First-principles data

compound & space group & case & method & remark & isotropic ²⁹Si hyperfine coupling a [MHz] & axial ²⁹Si hyperfine coupling b (A∥ = a + 2b) [MHz] \\
\hline
diamond cubic Si & Fd-3m & As on Si's site next to interstitial C, charge 0, spin 1/2, about Cs symmetry, nucleus: Si with 4 Si at 2.35 to 2.36 Å, 5.38 Å from the atom with the most spin, mean of 2 alike & r2SCAN on HSE06 geometries & sensitive to the k-mesh; the isotropic part lacks core polarization & -10.1 & -1.25 \\
4H-SiC & P63mc & Fe on Si's site, 4H polytype, charge 0, spin 2, on the hexagonal site of Si, about Cs symmetry, nucleus: Si with 4 C at 1.86 to 1.89 Å, 3.09 Å from the atom with the most spin, the lower in isotropic coupling's size of 2 such & r2SCAN on HSE06 geometries & the isotropic part lacks core polarization & -4.12 & -0.93 \\